At the MACE-MPA-0 (machine-learned potential) level, Cu2RhTi2Al in I4/mmm shows a bulk modulus B0 of 142 GPa. At the GGA-PBEsol level, Y6BSe3S2 in C2/m shows a bulk modulus B0 of 88 GPa. According to GGA-PBEsol, strontium lanthanum palladium arsenide (SrLaPd2As2) in No. 164 has a bulk modulus B0 of 85 GPa. At the r²SCAN level, YRhZn4 intermetallic in No. 216 shows a bulk modulus B0 of 117 GPa. At the SevenNet-l3i5 (machine-learned potential) level, manganese tungsten iron boride (MnWFeB2) in No. 65 shows a bulk modulus B0 of 282 GPa. At the GGA-PBEsol level, Ra2ScSbO6 in No. 225 shows a bulk modulus B0 of 146 GPa. According to GGA-PBEsol, IrGeP in No. 31 has a bulk modulus B0 of 186 GPa. According to MACE-MPA-0 (machine-learned potential), Nb2IrCo3 intermetallic in No. 194 has a bulk modulus B0 of 234 GPa. According to GGA-PBEsol, FeCo3Ni12 intermetallic in No. 123 has a bulk modulus B0 of 230 GPa. At the PET-OMAD-S (machine-learned potential) level, Sc3Ru2Ir intermetallic in No. 123 shows a bulk modulus B0 of 148 GPa. According to MACE-MPA-0+D3(BJ) (machine-learned potential), AlSiCN in No. 156 has a bulk modulus B0 of 216 GPa. At the MACE-MPA-0 (machine-learned potential) level, cobalt ruthenium phosphide (CoRuP2) in No. 11 shows a bulk modulus B0 of 174 GPa. According to PET-OMAD-S (machine-learned potential), zirconium aluminum nitride (Zr4AlN2) in No. 63 has a bulk modulus B0 of 154 GPa. At the r²SCAN level, scandium zirconium sulfide (Sc2ZrS) in No. 12 shows a bulk modulus B0 of 77 GPa. According to PET-OMAD-S (machine-learned potential), ScPt2Ge in Cmcm has a bulk modulus B0 of 167 GPa. According to GGA-PBEsol, Rh2In9 intermetallic in No. 14 has a bulk modulus B0 of 78 GPa. At the GGA-PBEsol level, tantalum indium selenide (Ta3In2Se6) in No. 155 shows a bulk modulus B0 of 56 GPa. According to PET-OMat-S (machine-learned potential), Hf2ZrVMn2Si4 in No. 8 has a bulk modulus B0 of 160 GPa. At the SevenNet-0 (machine-learned potential) level, A15 V3Ni shows a bulk modulus B0 of 159 GPa. At the MACE-MPA-0 (machine-learned potential) level, Ac4Ag4O4SeS3 in I4mm shows a bulk modulus B0 of 73 GPa. According to GGA-PBEsol, hafnium zirconium niobium nitride (Hf2Zr2NbN5) in No. 44 has a bulk modulus B0 of 285 GPa. At the GGA-PBEsol level, ScPtNiGa in P63mc shows a bulk modulus B0 of 149 GPa. At the SevenNet-0 (machine-learned potential) level, Zr5Ni2Pt intermetallic in No. 115 shows a bulk modulus B0 of 117 GPa. At the PET-MAD-S 1.6 (machine-learned potential) level, barium strontium tin telluride (BaSrSnTe3) in No. 5 shows a bulk modulus B0 of 31 GPa.